First-principles data

Calculations on an In substitutional on Ag in Ba3Pd7Ag2 (C2/m, #12) (1-in-6 replacement) with r2SCAN-L yield a DOS within ~0.4 eV of EF of 0.310 states/eV per atom. Calculations on a neutral O interstitial in HfZrTaS6 (P312) (27-atom cell) with rVV10 yield a DOS within ~0.4 eV of EF of 0.331 states/eV per atom. With vdW-DF2, we obtain for a neutral Ca vacancy in CaAg5 (F-43m) (24-atom cell) (remark: doubtful) a DOS within ~0.4 eV of EF of 0.331 states/eV per atom. Calculations on neutral interstitial H in V3MnGa2C2 (P3m1, #156) (supercell size: 32 atoms) with DFT (PBEsol) yield a DOS within ~0.4 eV of EF of 0.620 states/eV per atom, a degree of spin polarisation around EF of 5.77 % and a largest single-site spin moment (m_max) of 1.522 Bohr magnetons. Calculations on a neutral Cu-on-Pd antisite in Sc4Pt2PdCu (R-3m, #166) (supercell size: 32 atoms) with DFT (PBEsol) yield a DOS within ~0.4 eV of EF of 0.671 states/eV per atom. Calculations on a Zn substitutional on Pt in Pt3Cu4 (R3, #146) (Zn doping level: 16.7%) with hybrid DFT (HSE06) yield a DOS within ~0.4 eV of EF of 0.268 states/eV per atom. With hybrid DFT (HSE06), we obtain for a Sc substitutional on Ge in A15 Nb3Ge (1-in-8 replacement) a DOS within ~0.4 eV of EF of 0.765 states/eV per atom. With DFT (PBEsol), we obtain for a Zr substitutional on Mg in AlB2-type MgB2 (1-in-24 replacement) a DOS within ~0.4 eV of EF of 0.216 states/eV per atom. With DFT (PBEsol), we obtain for SnTiS2Te2 (Imm2, #44) a DOS within ~0.4 eV of EF of 0.411 states/eV per atom. Calculations on Mn substituting for Nb in NbCoAl (I4mm) (1 in 9) with mBEEF yield a DOS within ~0.4 eV of EF of 0.645 states/eV per atom, a degree of spin polarisation around EF of -10.68 %, a total spin moment per cell of 14.51 Bohr magnetons and a largest single-site spin moment (m_max) of 3.683 Bohr magnetons. With optB88-vdW, we obtain for Cd substituting for In in Pd2InGa (P63/mmc) (1 in 8) a DOS within ~0.4 eV of EF of 0.308 states/eV per atom. With OFR2, we obtain for Ti4VGe3 (C2/c, #15) a DOS within ~0.4 eV of EF of 0.826 states/eV per atom. Calculations on a neutral Ga interstitial in ScRhGaAl4 (P4/mmm, #123) (supercell size: 28 atoms) with DFT (r2SCAN) (remark: doubtful: a label or description may not fit the structure that was computed) yield a DOS within ~0.4 eV of EF of 0.337 states/eV per atom. With HSE03, we obtain for a neutral missing In atom (site 1 of 2) in Ag12CuIn3 (P4/mmm, #123) (supercell size: 32 atoms) a DOS within ~0.4 eV of EF of 0.262 states/eV per atom. With DFT (PBEsol), we obtain for an Al substitutional on Pd (next to 7 Pd and 5 Ti) in Ti2Pd3 (C2/m, #12) (1-in-18 replacement) a DOS within ~0.4 eV of EF of 0.966 states/eV per atom. Calculations on a W substitutional on Mo in TiV2MoN4 (P3m1, #156) (1-in-4 replacement) with DFT (r2SCAN) yield a DOS within ~0.4 eV of EF of 0.400 states/eV per atom. With DFT (PBEsol), we obtain for a neutral missing Mo atom in MoPd6Al (P4/mmm, #123) (supercell size: 32 atoms) a DOS within ~0.4 eV of EF of 0.612 states/eV per atom, a total spin moment per cell of 0.000 Bohr magnetons and a largest single-site spin moment (m_max) of 0.000 Bohr magnetons. With DFT (r2SCAN), we obtain for Ta3Nb2N5 (P-6m2, #187) a DOS within ~0.4 eV of EF of 0.079 states/eV per atom. With rev-vdW-DF2, we obtain for TaCr2S6 (P-31m) a DOS within ~0.4 eV of EF of 0.467 states/eV per atom, a degree of spin polarisation around EF of 65.49 % and a largest single-site spin moment (m_max) of 2.447 Bohr magnetons. With r2SCAN+SOC, we obtain for a Se substitutional on Te (next to 1 Cu and 2 Pd) in PdCuTe4 (P2/m, #10) (1-in-32 replacement) a DOS within ~0.4 eV of EF of 0.507 states/eV per atom. With DFT (r2SCAN), we obtain for B substituting for C (site 2 of 4) in Hf5Ti2C7 (P-1) (1 in 14) a DOS within ~0.4 eV of EF of 0.161 states/eV per atom. With hybrid DFT (HSE06), we obtain for Zr3GeN (Cmcm) a DOS within ~0.4 eV of EF of 0.349 states/eV per atom. Calculations on a Nb substitutional on vanadium in VCr3 (P4/mmm, #123) (1-in-8 replacement) with N12 yield a DOS within ~0.4 eV of EF of 0.703 states/eV per atom. Calculations on Hf2Ni9Al (P4/mmm, #123) with r2SCAN+rVV10 yield a DOS within ~0.4 eV of EF of 0.622 states/eV per atom. Calculations on Hf4Zr12AsP15 (I4/mmm) with HSEsol yield a DOS within ~0.4 eV of EF of 0.373 states/eV per atom. With DFT (PBEsol), we obtain for LaY4Cu5 (P4/mmm, #123) a DOS within ~0.4 eV of EF of 0.777 states/eV per atom. With hybrid DFT (HSE06), we obtain for a neutral Zr vacancy in ZrTa4C5 (I4/mmm) (50-atom cell) a DOS within ~0.4 eV of EF of 0.229 states/eV per atom. With optPBE-vdW, we obtain for NiIn2Te4 (I-4, #82) a DOS within ~0.4 eV of EF of 0.741 states/eV per atom. With SOGGA, we obtain for Zn3GaO4 (I-42m, #121) a DOS within ~0.4 eV of EF of 0.106 states/eV per atom. With DFT (r2SCAN), we obtain for Ba2Pt6BGe (R-3m, #166) a DOS within ~0.4 eV of EF of 0.322 states/eV per atom. With r2SCAN+SOC, we obtain for a Ge substitutional on In in Y4InS2 (P2_1/m, #11) (1-in-4 replacement) a DOS within ~0.4 eV of EF of 0.593 states/eV per atom. Calculations on Nb5Mo (P4/mmm, #123) with hybrid DFT (HSE06) yield a DOS within ~0.4 eV of EF of 1.013 states/eV per atom.